formula	space group	theory	result
rubidium lead bromide(001) surface	Pnma, no. 62	r2SCAN+rVV10	surface energy per unit area 0.22 J m⁻²
LaPt2Ge2	P21/c	r2SCAN meta-GGA	B_0 136 GPa